At the ωB97M(2) with measured sublimation enthalpies level, the reaction MoO2Cl2(g) + 4 CH3OH(g) → Mo(s) + 4 CO(g) + 5 H2(g) + 2 HCl(g) + 2 H2O(g) (remark: the same calculation in ωB97M-V missed its lab check) shows a reaction enthalpy at 298 K of 3.73 eV.